DFT results

formula, symmetry, expt., theory, bulk modulus [GPa]
spinel magnesium gallate, Fd-3m, "bulk modulus = 192 GPa (spinel, single crystal, 298 K, calculated from measured stiffnesses)", r²SCAN, 186
TbSnGe, Cmcm, -, r²SCAN, 72
YCo2NiGa4, R-3m, -, r²SCAN, 111
Rb2CuRhCl6, Fm-3m, -, r²SCAN, 44
Ta6SnSb, Pm-3, -, r²SCAN, 196
CaZnSbF, P4/nmm, -, r²SCAN, 56
ZnBeSe2, Pmn2_1, -, r²SCAN, 71
yttrium oxyorthogermanate, Pnma, -, r²SCAN, 152
CaZn5, P6/mmm, -, r²SCAN, 73
Ca3Ag3Zn2, Cmcm, -, r²SCAN, 49
hexavanadium tridecaoxide, Cm, -, r²SCAN+U, 171
α-PdSn2, -, -, r²SCAN, 92